[B2GP-PLYP-D3(BJ)//ωB97X-D3(BJ)] gaseous AlCl2(dmae), name: dichloro(2-dimethylaminoethoxo)aluminium (remark: not checked against measurements; the ion is at best metastable; a dipole-bound anion wouldn't show in this basis): adiabatic electron affinity = -0.50 eV
[CCSD(T)//ωB97X-D3(BJ)] gaseous HfF(NH3), name: amminefluorohafnium (remark: not checked against measurements; a ground state's spin is unsure; more diffuse functions might bind the anion more): adiabatic electron affinity = 0.19 eV, vertical photodetachment energy of the anion = 0.18 eV
[ωB97M-V//ωB97X-D3(BJ)] gaseous NiCl(py), name: chloro(pyridine)nickel (remark: not checked against measurements; an electronic state is unsure; spin-contaminated): adiabatic electron affinity = 0.96 eV
[ωB97M-V//ωB97X-D3(BJ)] gaseous CH3CH(CH2)NH2 (remark: not checked against measurements): adiabatic electron affinity = 0.29 eV